Calculations on ordered Cs$_{0.5}$Na$_{0.5}$AgSe in P-3m1 with PET-MAD-S 1.6 (machine-learned potential) yield a bulk modulus B$_0$ of 31 GPa.

With r2SCAN meta-GGA, we obtain for MoAu$_5$ in Cmmm (remark: not the ground state) a net spin moment of 0.51 μB per atom.

With r2SCAN meta-GGA, we obtain for RbPtO$_6$Cl in P312 (uniaxial [0001] strain of -1%) a static k value of 8.3.

Calculations on B$_3$N$_2$P in R32 with r2SCAN+rVV10 yield a theoretical E$_g$^dir of 2.397 eV.

With DFT (PBEsol), we obtain for BaCdB$_2$O$_5$ in C2 a static k value of 9.8.

With DFT (PBEsol), we obtain for In2SSe2 in Cm (remark: without LO-TO splitting) a highest-frequency Γ mode without LO–TO splitting of 287 cm⁻¹.

With r2SCAN meta-GGA, we obtain for AgYS$_2$ in I4$_1$/amd (remark: without LO-TO splitting) a highest-frequency Γ mode without LO–TO splitting of 295 cm⁻¹.

Calculations on Mo5WH6 in P-62m with r2SCAN+SOC yield an electronic DOS in a window of about ±0.4 eV centered on the Fermi energy of 0.430 states/eV per atom and a ΔE$_{mix}$ vs. P63/mmc WH and P63/mmc MoH of 0.526 meV/atom.

With HSE06 hybrid DFT, we obtain for FeGa2 in Pmmm an isotropic aggregate V$_P$ of 4.523 km s⁻¹, a polycrystalline transverse sound velocity of 2.631 km s⁻¹ and a Θ$_D$ (elastic) of 341.3 K.

With DFT-LDA, we obtain for clausthalite (lead monoselenide) (+1.2% (110) biaxial strain) a strain energy of 2.606 meV/atom and a ⟨σ$_∥$⟩ (tension positive) of 1.243 GPa.

Calculations on CsTbS$_2$ in P6$_3$/mmc with r2SCAN meta-GGA (remark: without LO-TO splitting) yield a highest-frequency Γ mode without LO–TO splitting of 280 cm⁻¹.

With DFT (PBEsol), we obtain for Zr$_3$IrRhNiAl$_3$ in P-6 an electronic DOS in a window of about ±0.2 eV centered on the Fermi energy of 0.476 states/eV per atom.